compound & symmetry & functional & result \\
\hline
TiNbO4 & Cmmm & GGA-PBEsol & density of electronic states g(E) within roughly 0.4 eV on either side of the Fermi level 0.514 states/eV per atom; maximum zone-centre vibrational frequency of the computational cell 660.5 cm-1 \\
monoclinic ordered Hf$_{0.5}$Zr$_{0.5}$Mg$_5$ & #12 & optB86b-vdW & density of electronic states g(E) within roughly 0.4 eV on either side of the Fermi level 0.658 states/eV per atom; excess enthalpy over a mechanical mixture of Cmmm HfMg$_5$ and Cmmm ZrMg$_5$ 0.303 meV atom⁻¹ \\